Computed values

crystal, symmetry, case, functional, lattice thermal conductivity along the a axis within a single 100 nm grain [W m-1 K-1], phonon thermal conductivity in the b direction inside one 100 nm grain [W m-1 K-1], lattice thermal conductivity along the c axis within a single 100 nm grain [W m-1 K-1]
Gd3Y13O24, C2, T = 600 K, DFT-r2SCAN, 3.3, 3.2, 3.3
Sr3Ga2N4, C2/c, T = 600 K, DFT-r2SCAN, 1.8, 1.8, 1.8